DFT results

YScTe4 (yttrium scandium telluride) (space group C2/c) / optPBE-vdW (remark: doubtful: it includes the strain energy of another functional's geometry) / mixing enthalpy with respect to Immm ScTe2 and Immm YTe2 12.81 meV per atom